First-principles data

Ba1 O6 Pb1 Zr2 (Pmm2) by DFT (PBEsol) => theoretical bandgap energy 3.35 eV
ordered TiSe0.25S1.75, two-dimensional structure, uniaxial Δa/a0 = -0.75%, with a the shortest lattice vector by DFT (PBE) (remark: doubtful: the cells may differ in a second way, such as a distortion that only some of them made, so their differences needn't come from the stated change) => theoretical bandgap energy 0.00 eV